Simulation summary

| formula | method | remark | result |
|---|---|---|---|
| substitutional chlorine impurity on a host site 4.5 Å below the stepped (211) face of rhodium | rev-vdW-DF2 | this method missed its lab check on pure metals | ΔE for host + HCl(g) → host with Cl replacing one Rh + ½ H2(g) + Rh(s) 3.44 eV |
| Ta((CH3)3CN)(N(CH3)2)2(NH3) adsorbed on N-terminated ε-TaN(10-11) | rev-vdW-DF2 | this method missed its lab check | energy of formation from Ta(s), CH4(g), NH3(g) and H2(g) 1.37 eV |